- SrAu₂SiTe₃Se [P1]: DFT-LDA computed VBM–CBM gap 0.99 eV
- Mg₄Rh₂AuCu [R3̄m], neutral Vac_{Au}, 32-atom supercell: HSEsol DOS near EF (about ±0.4 eV) 0.309 states/eV per atom
- Zr₂TiCu, film with its surfaces parallel to the (110) planes, ~11 Å thick, outermost Cu replaced by Ag: HSE06 hybrid DFT vacuum work function 3.98 eV
- NaHf₂VF₁₁ [C2/m], neutral Va_{F} (site 1 of 5), 30-atom supercell: r²SCAN0 computed widest band gap in the vicinity of the Fermi level 5.323 eV, computed gap between the highest occupied and lowest unoccupied levels 3.168 eV, total magnetization of the cell 7 Bohr magnetons, highest spin magnetic moment among all atomic sites 2.736 Bohr magnetons
- SrTl₂SnCl₆ [R3], neutral Vac_{Tl} (site 2 of 2), vs. pure elements, 30 atoms/cell: DFT (PBEsol) defect formation energy 1.78 eV
- (001)-oriented V₄Al₅ surface [I4/mmm], t_film = 3.5 Å: r²SCAN+rVV10 γ_surf 2.18 J/m^2
- Sr₂OPo [P4/nmm]: PET-MAD-S 1.6+D3(BJ) (machine-learned potential) stiffness matrix element C44 13.93 GPa, VRH Poisson's ratio 0.303, vL (polycrystal) 3.605 km/s, aggregate shear-wave velocity VS 1.918 km/s, θD from the mean sound velocity 211.7 K
- Sr₂Sb₂O₄BrCl [Pm]: DFT (PBEsol) heat of formation -2.13 eV per atom
- PdF2 [Pa-3], Sb substituting for Pd, 1 in 8: optB88-vdW DOS near EF (about ±0.4 eV) 0.544 states/eV per atom
- SrNiF4, (010) film, about 7 Å thick (on the ordered crystal's own axes), with H for the outermost F: HSE06 hybrid DFT highest spin magnetic moment among all atomic sites 1.698 Bohr magnetons
- Y₅Rh₂O₁₂ [C2/m]: HSE06 hybrid DFT heat of formation -2.73 eV per atom
- Sc₅SbSe₅, film with its surfaces parallel to the (100) planes, slab thickness of about 12 Å, surface indexed in the ordered cell: r2SCAN meta-GGA computed VBM–CBM gap 0.00 eV